First-principles data

tetragonal MnS in No. 129, P = 2 GPa
functional: AM05
magnetic moment: 0.56 μB per atom

monoclinic FeNaBO₃ in No. 15
functional: PBE+U
magnetic moment: 0.00 μB per atom

monoclinic MnSiN₂ in No. 8
functional: r2SCAN meta-GGA
magnetic moment: 0.00 μB per atom

SrFeSnBi in I4/mmm
functional: GGA-PBEsol
magnetic moment: 0.00 μB per atom

Co6Cu in R-3m, +1% biaxial strain in the (0001) plane
functional: GGA-PBEsol
magnetic moment: 1.37 μB per atom

orthorhombic Fe₃C in No. 63, P = 6 GPa
functional: GGA-PBEsol
magnetic moment: 1.25 μB per atom
measured: Fe3C (cementite, Pnma) at ambient pressure: saturation moment per atom = 1.2 μB (291 K, average per Fe atom at 18 C)

cubic SrRuO3 in Pm-3m
functional: GGA-PBEsol
magnetic moment: 0.30 μB per atom
measured: SrRuO3 (Pnma): saturation moment per atom = 0.32 μB

tetragonal Cu₂CeSiGe in No. 107, +1.6% equibiaxial strain in (100), other strain components zero
functional: GGA-PBEsol
magnetic moment: 0.08 μB per atom